PBE+D4 gives Ga4Al3N4Sb3 (space group Cm, No. 8) an E_form of -0.33 eV/atom.